[optB88-vdW//r²SCAN+rVV10] pristine W(110), reaction Mo(NMe2)4 → Mo(NMe2)3* + NMe2* (Mo(NMe2)4 = tetrakis(dimethylamido)molybdenum) at a full inhibitor layer of acetic acid (bound by AcOH → C2H3O2* + ½ H2; 7.4 per nm²), less one molecule per cell,, slab cell with a surface area of 1.48 nm² (remark: not checked against measurements; from a constrained structure, not a true saddle; the inhibitors move aside, over an unknown barrier): transition-state energy referenced to the reactants at infinite separation = 3.70 eV, ETS − EIS, with the adsorbed state as initial state (IS) = 4.30 eV, change in transition-state energy on inhibition, inhibited minus uninhibited, most favourable site on each surface = 7.87 eV
[optB88-vdW//r²SCAN+rVV10] non-crystalline HfO2 with 6.7 surface OH groups per square nanometer, reaction O-H* + Ru(tmm)(CO)3 → O-Ru(CO)3(tmm·H)* (Ru(tmm)(CO)3 = tricarbonyl(trimethylenemethane)ruthenium) at a full inhibitor layer of acetylacetone (enol) (bound by Hacac + OH* → C5H7O2* + H2O; 3.3 per nm²), less one molecule per cell,, slab cell with a surface area of 1.19 nm² (remark: not checked against measurements; a higher saddle may lie on the way; an unconfirmed saddle; one patch of a glass that a learned potential made): transition-state energy referenced to the reactants at infinite separation = 1.17 eV, ETS − EIS, with the adsorbed state as initial state (IS) = 1.83 eV, change in transition-state energy on inhibition, inhibited minus uninhibited, most favourable site on each surface = 0.91 eV
[ωB97M-V//r²SCAN+rVV10] amorphous MoO3 with 4.1 OH/nm² (model of the native oxide on Mo), reaction O-[C3H9Si]* + MoO2Cl2 → O-MoOCl2(O[C3H9Si])* at a full inhibitor layer of (dimethylamino)trimethylsilane (bound by SiMe3(NMe2) + H* → SiC3H9* + C2H7N; 2.7 per nm²), slab cell with a surface area of 1.46 nm² (remark: not checked against measurements; from a constrained structure, not a true saddle; one patch of a glass that a learned potential made): transition-state energy referenced to the reactants at infinite separation = 0.52 eV, ETS − EIS, with the adsorbed state as initial state (IS) = 0.98 eV
[r²SCAN+rVV10] amorphous SiO2 with 4.1 OH per nm², reaction O-H* + Hf(NMe2)4 → O-Hf(NMe2)3* + HNMe2 (Hf(NMe2)4 = tetrakis(dimethylamido)hafnium) at a full inhibitor layer of 1,2,4-triazole (bound by triazole + OH* → C2H2N3* + H2O; 3.4 per nm²), less one molecule per cell,, 1.45 nm² cell (remark: not checked against measurements; from a constrained structure, not a true saddle; one patch of a glass that a learned potential made; the slab has a lower form): transition-state energy referenced to the reactants at infinite separation = -1.42 eV
[optB88-vdW//r²SCAN+rVV10] bare TiN(100), reaction MoF6 → MoF5* + F* at a full inhibitor layer of acetylacetone (enol) (bound by Hacac → C5H7O2* + ½ H2; 3.4 per nm²), 1.78 nm² cell (remark: not checked against measurements; the top may be a constrained point on the way into the layer): transition-state energy referenced to the reactants at infinite separation = -0.37 eV, change in transition-state energy on inhibition, inhibited minus uninhibited, most favourable site on each surface = 3.59 eV
[r²SCAN+rVV10] NH2/NH-terminated amorphous Si3N4 (4.3 NH2/nm², 4.3 NH/nm²), reaction N-H* + Ru(EtCp)2 → N-Ru(EtCp)* + EtCpH (Ru(EtCp)2 = bis(ethylcyclopentadienyl)ruthenium) at a full inhibitor layer of 2,2,6,6-tetramethyl-3,5-heptanedione (enol) (bound by Hthd + NH2* → C11H19O2* + NH3; 1.7 per nm²), slab cell with a surface area of 1.16 nm² (remark: not checked against measurements; from a constrained structure, not a true saddle; its edge-sharing tetrahedra may be unusually reactive; one patch of a glass that a learned potential made; the slab has a lower form): transition-state energy referenced to the reactants at infinite separation = 7.54 eV, ETS − EIS, with the adsorbed state as initial state (IS) = 8.32 eV, change in transition-state energy on inhibition, inhibited minus uninhibited, most favourable site on each surface = 5.92 eV
[r²SCAN+rVV10] non-crystalline Al2O3 with 7.2 surface OH groups per square nanometer, reaction [C6H13S]* + Mo(CO)6 → [C6H13S]Mo(CO)5* + CO at a full inhibitor layer of hexanethiol (bound by HexSH + OH* → C6H13S* + H2O; 4.5 per nm²), slab cell with a surface area of 1.11 nm² (remark: not checked against measurements; from a constrained structure, not a true saddle; one patch of a glass that a learned potential made; the slab has a lower form): transition-state energy referenced to the reactants at infinite separation = 2.46 eV, ETS − EIS, with the adsorbed state as initial state (IS) = 2.91 eV
[optB88-vdW//r²SCAN+rVV10] pristine Pt(111), reaction [C2H4O]H* + MoCl5 → [C2H4O]MoCl4* + HCl at a full inhibitor layer of ethanol (bound by EtOH → C2H5O* + ½ H2; 4.2 per nm²), slab cell with a surface area of 1.67 nm² (remark: not checked against measurements; the reference layer relaxed to a lower form): transition-state energy referenced to the reactants at infinite separation = 0.05 eV, ETS − EIS, with the adsorbed state as initial state (IS) = 0.97 eV, ΔE_rxn (separated reactants → separated products) = -0.14 eV
[optB88-vdW//r²SCAN+rVV10] pristine Ru(0001), reaction Hf(NMe2)4 → C8H23HfN4* + H* (by C-H scission; Hf(NMe2)4 = tetrakis(dimethylamido)hafnium) at a full inhibitor layer of butylamine (bound by BuNH2 → C4H10N* + ½ H2; 2.5 per nm²), slab cell with a surface area of 1.57 nm² (remark: not checked against measurements): transition-state energy referenced to the reactants at infinite separation = 0.07 eV, ETS − EIS, with the adsorbed state as initial state (IS) = 1.29 eV, change in transition-state energy on inhibition, inhibited minus uninhibited, most favourable site on each surface = 2.80 eV, energy of the adsorbed products relative to the separated reactants = -0.41 eV
[r²SCAN+rVV10] pristine Cu(111), reaction [C4H9S]* + HfCpCl3 → Cl* + [C4H9S]Hf(C5H5)Cl2 (HfCpCl3 = trichloro(cyclopentadienyl)hafnium) at a full inhibitor layer of butanethiol (bound by BuSH → C4H9S* + ½ H2; 6.1 per nm²), less one molecule per cell,, slab cell with a surface area of 1.48 nm² (remark: not checked against measurements; from a constrained structure, not a true saddle; the top may be a constrained point on the way into the layer): transition-state energy referenced to the reactants at infinite separation = 1.22 eV, ETS − EIS, with the adsorbed state as initial state (IS) = 1.80 eV
[optB88-vdW//r²SCAN+rVV10] hydroxylated monoclinic ZrO2(-111) with 4.5 bridging OH nm⁻², reaction [C4H10O3P]H* + Ru(EtCp)2 → [C4H10O3P]Ru(EtCp)* + EtCpH (Ru(EtCp)2 = bis(ethylcyclopentadienyl)ruthenium) at a full inhibitor layer of butylphosphonic acid (bound by BuPO3H2 + OH* → PC4H10O3* + H2O; 4.5 per nm²), less one molecule per cell,, slab cell with a surface area of 1.33 nm² (remark: not checked against measurements; from a constrained structure, not a true saddle; the reference layer relaxed to a lower form): transition-state energy referenced to the reactants at infinite separation = 1.60 eV, ETS − EIS, with the adsorbed state as initial state (IS) = 2.89 eV
[r²SCAN+rVV10] Si36N22C28H54 model of a-SiCN:H at 39 at% H, reaction Si-C + NH3 → Si-NH2 + H-C of one molecule with one Si-C bond, for a single 1.89 Å bond selected for a low-lying final state, target Si attached to 1 H, 1 N and 2 C, leaving C to 1 H and 3 Si at 90°, 110° and 146° to the bond (remark: barely checked against measurements; the glass is a bond-switching model; probably about 0.2 eV too low, to judge by coupled cluster on molecules): reaction barrier measured from the free molecule and the empty glass = 1.45 eV, ΔE‡ relative to the molecule's lowest minimum beside the bond = 1.91 eV
[rev-vdW-DF2 on r²SCAN+rVV10 geometries] a-SiO2 (1 OH per 6 Si, Si36O75H6 supercell), reaction Si-O + H2O → Si-OH + H-O of one molecule with one Si-O bond, lowest obtained in a survey of bonds of the same type (remark: barely checked against measurements; the glass is a bond-switching model; probably about 0.2 eV too low, to judge by coupled cluster on molecules): reaction barrier measured from the free molecule and the empty glass = 0.40 eV
[r²SCAN on r²SCAN+rVV10 geometries] a-SiC:H (42 at.% H, Si40C44H60), reaction Si-Si + HF → Si-F + H-Si of one molecule with one Si-Si bond, single reaction site chosen for low ETS, 2.47 Å bond, first shell of attacked Si: 3 C and 1 Si, of leaving Si: 3 C and 1 Si, θ at the leaving atom = 101°, 110° and 119° relative to the bond (remark: barely checked against measurements; the glass is a bond-switching model; other bonds change too; probably about 0.2 eV too low, to judge by coupled cluster on molecules): reaction barrier measured from the free molecule and the empty glass = 1.03 eV, ΔE‡ relative to the molecule's lowest minimum beside the bond = 0.68 eV
[HSE06-D3(BJ)//r²SCAN+rVV10] Cu2O(100) with 5.6 bridging OH/nm² (model of native copper oxide), reaction O-[C3H9Si]* + Ru(EtCp)2 → O-Ru(EtCp)* + [C3H9Si]EtCp (Ru(EtCp)2 = bis(ethylcyclopentadienyl)ruthenium) at a full inhibitor layer of (dimethylamino)trimethylsilane (bound by SiMe3(NMe2) + H* → SiC3H9* + C2H7N; 2.8 per nm²), less one molecule per cell,, slab cell with a surface area of 1.43 nm² (remark: not checked against measurements; from a constrained structure, not a true saddle): transition-state energy referenced to the reactants at infinite separation = 4.60 eV, ETS − EIS, with the adsorbed state as initial state (IS) = 5.57 eV
[r²SCAN on r²SCAN+rVV10 geometries] a-SiN:H with 20 at.% H (Si44N62H26 model), reaction Si-H + CH3OH → Si-OCH3 + H2 of one molecule with one Si-H bond, typical-bond average, N = 3 (remark: barely checked against measurements; the glass is a bond-switching model; probably about 0.2 eV too low, to judge by coupled cluster on molecules): reaction barrier measured from the free molecule and the empty glass = 2.39 eV, ΔE‡ relative to the molecule's lowest minimum beside the bond = 2.13 eV
[rev-vdW-DF2 on r²SCAN+rVV10 geometries] Hf2Si2O5N2 in non-crystalline form, reaction Hf-N + H2O → Hf-OH + H-N of one molecule with one Hf-N bond, typical-bond average, N = 3 (remark: barely checked against measurements; a learned potential made the glass; probably about 0.2 eV too low, to judge by coupled cluster on molecules; the search is unsure in glasses with a metal; many such bonds gave no path; at some sites the attacked bond doesn't fully break; at some sites a higher saddle may lie on the way): reaction barrier measured from the free molecule and the empty glass = 0.85 eV
[ωB97M-V//r²SCAN+rVV10] non-crystalline Ta2O5 with 4.7 surface OH groups per square nanometer, reaction [C2H3O2]* + MoO2Cl2 → Cl* + [C2H3O2]MoO2Cl* at a full inhibitor layer of acetic acid (bound by AcOH + OH* → C2H3O2* + H2O; 3.9 per nm²), less one molecule per cell,, slab cell with a surface area of 1.27 nm² (remark: not checked against measurements; one patch of a glass that a learned potential made; the slab has a lower form): transition-state energy referenced to the reactants at infinite separation = -1.14 eV, ETS − EIS, with the adsorbed state as initial state (IS) = 0.67 eV
[rev-vdW-DF2//r²SCAN+rVV10] bare Co(0001), reaction Hf(NMe2)4 → C8H23HfN4* + H* (by C-H scission; Hf(NMe2)4 = tetrakis(dimethylamido)hafnium) at a full inhibitor layer of ethanol (bound by EtOH → C2H5O* + ½ H2; 5.4 per nm²), less one molecule per cell,, 1.47 nm² cell (remark: not checked against measurements; the reference layer relaxed to a lower form): transition-state energy referenced to the reactants at infinite separation = 0.79 eV, ETS − EIS, with the adsorbed state as initial state (IS) = 1.34 eV, energy of the adsorbed products relative to the separated reactants = 0.27 eV
[optB88-vdW//r²SCAN+rVV10] bare Mo(110), reaction HfCl4 → HfCl3* + Cl* at a full inhibitor layer of (dimethylamino)trimethylsilane (bound by SiMe3(NMe2) → SiC5H14N* + ½ H2; 2.0 per nm²), less one molecule per cell,, 1.54 nm² cell (remark: not checked against measurements): transition-state energy referenced to the reactants at infinite separation = -2.99 eV, ETS − EIS, with the adsorbed state as initial state (IS) = 0.13 eV, change in transition-state energy on inhibition, inhibited minus uninhibited, most favourable site on each surface = -0.23 eV, energy of the adsorbed products relative to the separated reactants = -3.05 eV
[HSE06-D3(BJ)//r²SCAN+rVV10 with a ωB97M-V cluster correction] Cl-terminated Si(100)-(2×1), one Cl per dimer atom, etch step (*Ge)SiCl3 + Cl(g) → *Ge• + SiCl4(g) (Cl• breaking the last Si-Ge back bond, from the Si side; once the site has reacted with 2 Cl2; Ge in place of two of the site's Si neighbours), A = 1.18 nm² per surface cell (remark: r2SCAN+rVV10 missed its lab check on barriers; includes the strain of a crowded layer; semilocal DFT tends to lower or remove radicals' barriers; without the halogen atom's spin-orbit coupling): energy of the TS referenced to the separated reactants = 0.43 eV